Q: What does DD-PBE0 on HSE06 geometries give for Zn on Si's site in 3C-SiC (space group F-43m) (3C polytype, charge 0, spin 1, about C3v symmetry, nucleus: Si with 4 C at 1.87 to 1.90 Å, 1.87 Å from the atom with the most spin, mean of 6 alike) (remark: the isotropic part lacks core polarization)?
A: The A_iso(²⁹Si) is 8.53 MHz and the anisotropic HF interaction constant b for ²⁹Si (defined by A∥ = a + 2b) is -0.77 MHz.

Task: estimate the PBEsol on HSE06 geometries result for a Sn_{Si}-Pt_{Si} pair in diamond cubic elemental silicon (charge -1, spin 1/2, about C1 symmetry, nucleus: Si with 4 Si at 2.35 to 2.37 Å, 3.86 Å from the atom with the most spin) (remark: not a gapped ground state in this method; sensitive to the k-mesh; rough, as it's sensitive to the k-mesh; the isotropic part lacks core polarization).
Answer: A_iso(²⁹Si) -9.94 MHz and anisotropic HF interaction constant b for ²⁹Si (defined by A∥ = a + 2b) -1.36 MHz